First-principles data

## KCo$_2$Te$_2$ (I4/mmm, tetragonal)
r²SCAN results
remark: the magnetic order is undecided
maximum local magnetic moment: 2.08 μB
saturation magnetic polarisation J$_s$: 0.00 T
magnitude of the spin polarisation of the Fermi-level density of states: 0.0 %
ferromagnetic stabilization energy relative to the lowest competing magnetic order: -0.6 meV per magnetic atom

## LaEuIr$_4$ (F$\bar{4}$3m, cubic)
r²SCAN results
maximum local magnetic moment: 6.68 μB
saturation magnetic polarisation J$_s$: 0.65 T
magnitude of the spin polarisation of the Fermi-level density of states: 65 %
ferromagnetic stabilization energy relative to the lowest competing magnetic order: 21 meV per magnetic atom

## ordered MnSe$_{0.5}$S$_{0.5}$ (R$\bar{3}$m, rhombohedral)
GGA-PBE results
maximum local magnetic moment: 4.07 μB
saturation magnetic polarisation J$_s$: 0.00 T
ferromagnetic stabilization energy relative to the lowest competing magnetic order: -135 meV per magnetic atom

## Gd(SeO3)Cl (Pnma)
r²SCAN results
remark: the magnetic order is undecided
maximum local magnetic moment: 6.85 μB
saturation magnetic polarisation J$_s$: 0.00 T
ferromagnetic stabilization energy relative to the lowest competing magnetic order: 0.0 meV per magnetic atom

## Mn$_2$Ni$_2$N (P4/mmm, tetragonal)
r²SCAN results
maximum local magnetic moment: 4.10 μB
saturation magnetic polarisation J$_s$: 0.00 T
magnitude of the spin polarisation of the Fermi-level density of states: 0.0 %
ferromagnetic stabilization energy relative to the lowest competing magnetic order: -85 meV per magnetic atom

## Mn3CN (I4mm)
r²SCAN results
maximum local magnetic moment: 3.20 μB
saturation magnetic polarisation J$_s$: 0.00 T
magnitude of the spin polarisation of the Fermi-level density of states: 0.0 %
ferromagnetic stabilization energy relative to the lowest competing magnetic order: -175.4 meV per magnetic atom

## orthorhombic LaCrO3 (Pnma)
r2SCAN+U results
maximum local magnetic moment: 2.37 μB
saturation magnetic polarisation J$_s$: 0.00 T
ferromagnetic stabilization energy relative to the lowest competing magnetic order: -63 meV per magnetic atom
observed: ordered moment 2.5 μB (orthorhombic perovskite, for Cr, neutron diffraction)

## AgTcO(PO4) (Pna21)
r²SCAN results
maximum local magnetic moment: 1.61 μB
saturation magnetic polarisation J$_s$: 0.35 T

## Rb$_2$Cr$_3$Mo$_3$S$_6$ (P$\bar{6}$, hexagonal)
r2SCAN+rVV10 results
maximum local magnetic moment: 1.49 μB
saturation magnetic polarisation J$_s$: 0.00 T
ferromagnetic stabilization energy relative to the lowest competing magnetic order: -12 meV per magnetic atom

## ZrVSe2 (P-3m1)
r²SCAN results
maximum local magnetic moment: 2.33 μB
saturation magnetic polarisation J$_s$: 0.00 T
magnitude of the spin polarisation of the Fermi-level density of states: 0.0 %
ferromagnetic stabilization energy relative to the lowest competing magnetic order: -80.3 meV per magnetic atom

## PaUTi (P$\bar{6}$m2, hexagonal)
r²SCAN results
remark: the magnetic order is undecided
maximum local magnetic moment: 0.58 μB
saturation magnetic polarisation J$_s$: 0.09 T
magnitude of the spin polarisation of the Fermi-level density of states: 8 %
ferromagnetic stabilization energy relative to the lowest competing magnetic order: 3 meV per magnetic atom

## Cs$_3$FeCl$_5$ (Cmcm, orthorhombic)
r2SCAN+U results
maximum local magnetic moment: 3.57 μB
saturation magnetic polarisation J$_s$: 0.00 T
ferromagnetic stabilization energy relative to the lowest competing magnetic order: -2 meV per magnetic atom

## Au$_3$Mo$_2$F$_{20}$ (P4/m, tetragonal)
r2SCAN+U results
maximum local magnetic moment: 0.49 μB
saturation magnetic polarisation J$_s$: 0.00 T
ferromagnetic stabilization energy relative to the lowest competing magnetic order: -32.1 meV per magnetic atom

## Rb$_2$VRu$_3$As$_4$ (P4$_2$/mcm, tetragonal)
r2SCAN+rVV10 results
remark: the magnetic order is undecided
maximum local magnetic moment: 2.19 μB
saturation magnetic polarisation J$_s$: 0.00 T
magnitude of the spin polarisation of the Fermi-level density of states: 0.0 %
ferromagnetic stabilization energy relative to the lowest competing magnetic order: -2 meV per magnetic atom

## GdAg2Ge2 (I4/mmm)
r²SCAN results
maximum local magnetic moment: 7.12 μB
saturation magnetic polarisation J$_s$: 0.00 T
magnitude of the spin polarisation of the Fermi-level density of states: 0.0 %
ferromagnetic stabilization energy relative to the lowest competing magnetic order: -7 meV per magnetic atom

## Na3Cr4O12 (P1)
r2SCAN+U results
maximum local magnetic moment: 2.32 μB
saturation magnetic polarisation J$_s$: 0.00 T
ferromagnetic stabilization energy relative to the lowest competing magnetic order: -2 meV per magnetic atom

## Ni$_4$CrCl$_{10}$ (P$\bar{1}$, triclinic)
r2SCAN+U+rVV10 results
remark: the magnetic order is undecided
maximum local magnetic moment: 3.45 μB
saturation magnetic polarisation J$_s$: 0.00 T
ferromagnetic stabilization energy relative to the lowest competing magnetic order: -8 meV per magnetic atom

## CsV$_3$Te$_3$ (P$\bar{1}$, triclinic)
r2SCAN+rVV10 results
maximum local magnetic moment: 1.76 μB
saturation magnetic polarisation J$_s$: 0.00 T
ferromagnetic stabilization energy relative to the lowest competing magnetic order: -198.5 meV per magnetic atom

## Gd$_2$Os$_3$Ir$_6$B$_6$ (P6/mmm, hexagonal)
r²SCAN results
remark: the magnetic order is undecided
maximum local magnetic moment: 7.06 μB
saturation magnetic polarisation J$_s$: 0.64 T
magnitude of the spin polarisation of the Fermi-level density of states: 19 %
ferromagnetic stabilization energy relative to the lowest competing magnetic order: 0.0 meV per magnetic atom

## CdReF$_6$ (P4/m, tetragonal)
r²SCAN results
maximum local magnetic moment: 1.43 μB
saturation magnetic polarisation J$_s$: 0.00 T
ferromagnetic stabilization energy relative to the lowest competing magnetic order: -55.5 meV per magnetic atom

## CuZnMnO$_4$ (Imma, orthorhombic)
r²SCAN results
maximum local magnetic moment: 2.53 μB
saturation magnetic polarisation J$_s$: 0.33 T
ferromagnetic stabilization energy relative to the lowest competing magnetic order: -64.9 meV per magnetic atom

## SrFe$_2$AsN (Cmcm, orthorhombic)
r²SCAN results
maximum local magnetic moment: 2.61 μB
saturation magnetic polarisation J$_s$: 0.00 T
magnitude of the spin polarisation of the Fermi-level density of states: 0.0 %
ferromagnetic stabilization energy relative to the lowest competing magnetic order: -357 meV per magnetic atom

## Rb2FeO3 (Cmcm)
r2SCAN+U results
remark: the magnetic order is undecided
maximum local magnetic moment: 3.14 μB
saturation magnetic polarisation J$_s$: 0.39 T
ferromagnetic stabilization energy relative to the lowest competing magnetic order: -0.1 meV per magnetic atom

## Co$_2$Mn$_2$OS$_3$ (C2, monoclinic)
r²SCAN results
maximum local magnetic moment: 3.76 μB
saturation magnetic polarisation J$_s$: 0.34 T
ferromagnetic stabilization energy relative to the lowest competing magnetic order: -260.1 meV per magnetic atom

## GdReC$_2$ (P6$_3$/mmc, hexagonal)
r²SCAN results
maximum local magnetic moment: 6.89 μB
saturation magnetic polarisation J$_s$: 1.65 T
magnitude of the spin polarisation of the Fermi-level density of states: 27 %
ferromagnetic stabilization energy relative to the lowest competing magnetic order: 1 meV per magnetic atom

## Cm$_6$WO$_{12}$ (R$\bar{3}$, rhombohedral)
r²SCAN results
maximum local magnetic moment: 6.29 μB
saturation magnetic polarisation J$_s$: 0.00 T
ferromagnetic stabilization energy relative to the lowest competing magnetic order: -28 meV per magnetic atom

## AgFe$_2$OF$_5$ (Pmma, orthorhombic)
r2SCAN+U results
maximum local magnetic moment: 3.94 μB
saturation magnetic polarisation J$_s$: 0.00 T
ferromagnetic stabilization energy relative to the lowest competing magnetic order: -183 meV per magnetic atom

## Sr2MnTcO5 (Ima2)
r2SCAN+U results
maximum local magnetic moment: 3.92 μB
saturation magnetic polarisation J$_s$: 0.00 T

## BiCmBr$_6$ (Amm2, orthorhombic)
r2SCAN+rVV10 results
maximum local magnetic moment: 6.77 μB
saturation magnetic polarisation J$_s$: 0.00 T
ferromagnetic stabilization energy relative to the lowest competing magnetic order: -3 meV per magnetic atom

## MnFeO3 (P1)
r²SCAN results
maximum local magnetic moment: 3.71 μB
saturation magnetic polarisation J$_s$: 0.00 T
ferromagnetic stabilization energy relative to the lowest competing magnetic order: -174 meV per magnetic atom

## U4Be2C3 (R-3m)
r²SCAN results
remark: the magnetic order is undecided
maximum local magnetic moment: 0.38 μB
saturation magnetic polarisation J$_s$: 0.15 T
magnitude of the spin polarisation of the Fermi-level density of states: 2 %
ferromagnetic stabilization energy relative to the lowest competing magnetic order: 0.1 meV per magnetic atom

## ScNpF$_8$ (P422, tetragonal)
r²SCAN results
remark: the magnetic order is undecided
maximum local magnetic moment: 1.80 μB
saturation magnetic polarisation J$_s$: 0.20 T
ferromagnetic stabilization energy relative to the lowest competing magnetic order: 0.0 meV per magnetic atom